{"compound": "PdPt2Au8", "space_group": "C2/m, #12", "method": "DFT-r2SCAN", "intensity reflection coefficient at 450 nm [%]": 54, "intensity reflection coefficient at 550 nm [%]": 59, "intensity reflection coefficient at 633 nm [%]": 62, "intensity reflection coefficient at 650 nm [%]": 62}
{"compound": "Cu5In", "space_group": "C2/m, #12", "method": "DFT-r2SCAN", "intensity reflection coefficient at 450 nm [%]": 49, "intensity reflection coefficient at 550 nm [%]": 58, "intensity reflection coefficient at 633 nm [%]": 89, "intensity reflection coefficient at 650 nm [%]": 91}
{"compound": "Hf3NiIr2ZnGa2", "space_group": "Amm2", "method": "DFT-r2SCAN", "intensity reflection coefficient at 450 nm [%]": 50, "intensity reflection coefficient at 550 nm [%]": 50, "intensity reflection coefficient at 633 nm [%]": 52, "intensity reflection coefficient at 650 nm [%]": 52}
{"compound": "La2IrZn3", "space_group": "Cm, #8", "method": "DFT-r2SCAN", "intensity reflection coefficient at 450 nm [%]": 53, "intensity reflection coefficient at 550 nm [%]": 51, "intensity reflection coefficient at 633 nm [%]": 59, "intensity reflection coefficient at 650 nm [%]": 60}
{"compound": "V4GeAsN2", "space_group": "P-6m2, #187", "method": "DFT-r2SCAN", "intensity reflection coefficient at 450 nm [%]": 48, "intensity reflection coefficient at 550 nm [%]": 55, "intensity reflection coefficient at 633 nm [%]": 57, "intensity reflection coefficient at 650 nm [%]": 58}
{"compound": "RuCuZn4", "space_group": "Cmmm, #65", "method": "DFT-r2SCAN", "intensity reflection coefficient at 450 nm [%]": 43, "intensity reflection coefficient at 550 nm [%]": 47, "intensity reflection coefficient at 633 nm [%]": 51, "intensity reflection coefficient at 650 nm [%]": 51}
{"compound": "Y6MgRh2", "space_group": "Immm, #71", "method": "DFT-r2SCAN", "intensity reflection coefficient at 450 nm [%]": 52, "intensity reflection coefficient at 550 nm [%]": 56, "intensity reflection coefficient at 633 nm [%]": 58, "intensity reflection coefficient at 650 nm [%]": 56}
{"compound": "Li5MgAu6", "space_group": "P2/m", "method": "DFT-r2SCAN", "intensity reflection coefficient at 450 nm [%]": 79, "intensity reflection coefficient at 550 nm [%]": 83, "intensity reflection coefficient at 633 nm [%]": 80, "intensity reflection coefficient at 650 nm [%]": 80}
{"compound": "CaPdP", "space_group": "Pmc21", "method": "DFT-r2SCAN", "intensity reflection coefficient at 450 nm [%]": 47, "intensity reflection coefficient at 550 nm [%]": 47, "intensity reflection coefficient at 633 nm [%]": 45, "intensity reflection coefficient at 650 nm [%]": 46}
{"compound": "CrNb2Se4", "space_group": "C2/m, #12", "method": "DFT-r2SCAN", "intensity reflection coefficient at 450 nm [%]": 37, "intensity reflection coefficient at 550 nm [%]": 37, "intensity reflection coefficient at 633 nm [%]": 41, "intensity reflection coefficient at 650 nm [%]": 40}
{"compound": "Sc3Ag4Sn4", "space_group": "Immm, #71", "method": "DFT-r2SCAN", "intensity reflection coefficient at 450 nm [%]": 53, "intensity reflection coefficient at 550 nm [%]": 54, "intensity reflection coefficient at 633 nm [%]": 53, "intensity reflection coefficient at 650 nm [%]": 53}
{"compound": "Ti4SiN3", "space_group": "P63/mmc", "method": "DFT-r2SCAN", "intensity reflection coefficient at 450 nm [%]": 54, "intensity reflection coefficient at 550 nm [%]": 71, "intensity reflection coefficient at 633 nm [%]": 68, "intensity reflection coefficient at 650 nm [%]": 68}
{"compound": "ZrPtZn3", "space_group": "P21/m, #11", "method": "DFT-r2SCAN", "intensity reflection coefficient at 450 nm [%]": 47, "intensity reflection coefficient at 550 nm [%]": 51, "intensity reflection coefficient at 633 nm [%]": 54, "intensity reflection coefficient at 650 nm [%]": 54}
{"compound": "HfMnAl2", "space_group": "P4/mmm", "method": "DFT-r2SCAN", "intensity reflection coefficient at 450 nm [%]": 47, "intensity reflection coefficient at 550 nm [%]": 51, "intensity reflection coefficient at 633 nm [%]": 55, "intensity reflection coefficient at 650 nm [%]": 55}
{"compound": "Y5Ga2Sb", "space_group": "I4/mcm, #140", "method": "DFT-r2SCAN", "intensity reflection coefficient at 450 nm [%]": 34, "intensity reflection coefficient at 550 nm [%]": 47, "intensity reflection coefficient at 633 nm [%]": 50, "intensity reflection coefficient at 650 nm [%]": 51}
{"compound": "Zr5Zn2", "space_group": "C2/c, #15", "method": "DFT-r2SCAN", "intensity reflection coefficient at 450 nm [%]": 57, "intensity reflection coefficient at 550 nm [%]": 58, "intensity reflection coefficient at 633 nm [%]": 59, "intensity reflection coefficient at 650 nm [%]": 59}
{"compound": "LaRuSbO", "space_group": "P4/nmm", "method": "DFT-r2SCAN", "intensity reflection coefficient at 450 nm [%]": 41, "intensity reflection coefficient at 550 nm [%]": 40, "intensity reflection coefficient at 633 nm [%]": 52, "intensity reflection coefficient at 650 nm [%]": 53}
{"compound": "La2Ir3ZnSb4", "space_group": "P-4m2, #115", "method": "DFT-r2SCAN", "intensity reflection coefficient at 450 nm [%]": 45, "intensity reflection coefficient at 550 nm [%]": 42, "intensity reflection coefficient at 633 nm [%]": 45, "intensity reflection coefficient at 650 nm [%]": 46}
{"compound": "LaMnAgSi2", "space_group": "I-4m2, #119", "method": "DFT-r2SCAN", "intensity reflection coefficient at 450 nm [%]": 49, "intensity reflection coefficient at 550 nm [%]": 47, "intensity reflection coefficient at 633 nm [%]": 48, "intensity reflection coefficient at 650 nm [%]": 48}
{"compound": "Zr3PtP", "space_group": "Cmcm, #63", "method": "DFT-r2SCAN", "intensity reflection coefficient at 450 nm [%]": 41, "intensity reflection coefficient at 550 nm [%]": 54, "intensity reflection coefficient at 633 nm [%]": 60, "intensity reflection coefficient at 650 nm [%]": 60}
{"compound": "LaMgPtZn2", "space_group": "Imm2, #44", "method": "DFT-r2SCAN", "intensity reflection coefficient at 450 nm [%]": 51, "intensity reflection coefficient at 550 nm [%]": 60, "intensity reflection coefficient at 633 nm [%]": 63, "intensity reflection coefficient at 650 nm [%]": 65}
{"compound": "Ba3ScZn4", "space_group": "P4/mmm, #123", "method": "DFT-r2SCAN", "intensity reflection coefficient at 450 nm [%]": 51, "intensity reflection coefficient at 550 nm [%]": 56, "intensity reflection coefficient at 633 nm [%]": 53, "intensity reflection coefficient at 650 nm [%]": 55}
{"compound": "ScMg2Cu", "space_group": "Cmcm, #63", "method": "DFT-r2SCAN", "intensity reflection coefficient at 450 nm [%]": 56, "intensity reflection coefficient at 550 nm [%]": 69, "intensity reflection coefficient at 633 nm [%]": 71, "intensity reflection coefficient at 650 nm [%]": 70}
{"compound": "TiV2B6", "space_group": "P6/mmm, #191", "method": "DFT-r2SCAN", "intensity reflection coefficient at 450 nm [%]": 51, "intensity reflection coefficient at 550 nm [%]": 52, "intensity reflection coefficient at 633 nm [%]": 52, "intensity reflection coefficient at 650 nm [%]": 52}
{"compound": "Mn2PdS4", "space_group": "Fd-3m", "method": "DFT-r2SCAN", "intensity reflection coefficient at 450 nm [%]": 40, "intensity reflection coefficient at 550 nm [%]": 33, "intensity reflection coefficient at 633 nm [%]": 47, "intensity reflection coefficient at 650 nm [%]": 47}
{"compound": "La3InGe2", "space_group": "Immm, #71", "method": "DFT-r2SCAN", "intensity reflection coefficient at 450 nm [%]": 53, "intensity reflection coefficient at 550 nm [%]": 49, "intensity reflection coefficient at 633 nm [%]": 48, "intensity reflection coefficient at 650 nm [%]": 49}
{"compound": "Sc6BSe5", "space_group": "C2/m", "method": "DFT-r2SCAN", "intensity reflection coefficient at 450 nm [%]": 26, "intensity reflection coefficient at 550 nm [%]": 26, "intensity reflection coefficient at 633 nm [%]": 33, "intensity reflection coefficient at 650 nm [%]": 33}
{"compound": "Ba2Ni5Sn4", "space_group": "C2/m, #12", "method": "DFT-r2SCAN", "intensity reflection coefficient at 450 nm [%]": 39, "intensity reflection coefficient at 550 nm [%]": 41, "intensity reflection coefficient at 633 nm [%]": 48, "intensity reflection coefficient at 650 nm [%]": 49}
{"compound": "HfTiC", "space_group": "Pmmn", "method": "DFT-r2SCAN", "intensity reflection coefficient at 450 nm [%]": 43, "intensity reflection coefficient at 550 nm [%]": 46, "intensity reflection coefficient at 633 nm [%]": 46, "intensity reflection coefficient at 650 nm [%]": 47}
{"compound": "La3Rh8Sn", "space_group": "R3m", "method": "DFT-r2SCAN", "intensity reflection coefficient at 450 nm [%]": 54, "intensity reflection coefficient at 550 nm [%]": 57, "intensity reflection coefficient at 633 nm [%]": 66, "intensity reflection coefficient at 650 nm [%]": 67}
{"compound": "TaNb2Rh3", "space_group": "P4/mmm, #123", "method": "DFT-r2SCAN", "intensity reflection coefficient at 450 nm [%]": 60, "intensity reflection coefficient at 550 nm [%]": 63, "intensity reflection coefficient at 633 nm [%]": 59, "intensity reflection coefficient at 650 nm [%]": 58}
{"compound": "Sr2Ag2In3", "space_group": "C2/m, #12", "method": "DFT-r2SCAN", "intensity reflection coefficient at 450 nm [%]": 58, "intensity reflection coefficient at 550 nm [%]": 63, "intensity reflection coefficient at 633 nm [%]": 66, "intensity reflection coefficient at 650 nm [%]": 66}